{"formula": "ZrO₂ in the tetragonal P42/nmc structure with Y replacing 18.8% of the cations, charge-balanced by vacancies on 4.69% of the O sites", "case": "stress-free, one quasi-random Zr26Y6O61 cell", "xc": "PBEsol", "remark": "not checked against measurements; nearer to cubic than to tetragonal", "calculated band gap (counting any defect levels) [eV]": 3.80}
{"formula": "monoclinic hafnium oxide", "case": "nearest-neighbor Va(O)–F(O) pair, charge -2, spin 1/2, on the O site with 4 Hf at a mean 2.20 Å and the O site with 3 Hf at a mean 2.08 Å, about C1 symmetry, nucleus: Hf with 6 O at 2.13 to 2.32 Å, 3.17 Å from the atom with the most spin", "xc": "r2SCAN on HSE06 geometries", "net spin on the atom (in its Voronoi cell) [electrons]": 0.184}
{"formula": "cleavage of fluorine from surface-bound SiClF, with SiCl and F both staying adsorbed, on CoSi₂(111) terminated by silicon", "xc": "RPBE//rev-vdW-DF2", "remark": "not checked against measurements", "reaction energy (each species adsorbed separately) [eV]": 0.04}
{"formula": "single rhenium adatom on suspended monolayer WS₂ (1H polytype) without defects", "xc": "RPBE on r2SCAN+rVV10 geometries", "remark": "not checked against measurements; assumes that the spin changes freely; a lower state that displaces an atom of the sheet isn't counted", "barrier to pass through the sheet from its deepest site [eV]": 2.71}
{"formula": "gas-phase dissociative electron attachment e⁻ + PH2(NMe2) → PH2⁻ + NMe2", "xc": "PBE0-D3(BJ)//ωB97X-D3(BJ)", "remark": "not checked against measurements", "thermochemical threshold energy at 0 K [eV]": 1.52}
{"formula": "c-silicon", "case": "nearest-neighbor Va(Si)–Va(Si) pair, net spin 0 μB at charge 0 and 1 μB at charge -1", "xc": "r2SCAN + one-dimensional multiphonon theory with HSE06 coupling", "remark": "may be a broken-symmetry spin state; the spin is unsure; from an extrapolated curve; such values missed their lab check badly, and real capture can be far faster", "direct multiphonon capture cross-section at 300 K (electron capture at charge 0) [cm²]": 1.7e-15}
{"formula": "amorphous oxide with a metal composition of In:Ga:Zn = 4:2:3", "case": "O vacancy (charge +1; the missing O was bonded to 2 In and 1 Ga; nearest metals Ga at 1.7 Å, In at 2.0 Å, In at 2.1 Å, In at 3.1 Å and Ga at 3.2 Å)", "xc": "r2SCAN", "remark": "not checked against measurements; a learned potential made the glass; this form is never the stable one in HSE06", "standard deviation of the whole ESR pattern from In, Ga and H hyperfine splittings [mT]": 126.2, "standard deviation of the whole ESR pattern from In, Ga and H hyperfine splittings (without the nucleus that adds most) [mT]": 71.8, "participation ratio of the spin (as a share of a cell of about 170 atoms)": 0.093}
{"formula": "RuCpEt(CO)2 adsorbed on hydroxylated monoclinic ZrO2(-111), with 4.5 bridging OH per nm²", "case": "coverage 0.75 per nm², intact", "xc": "RPBE-D3//r2SCAN+rVV10", "remark": "not checked against measurements", "adsorption energy (negative if bound) [eV]": -0.74}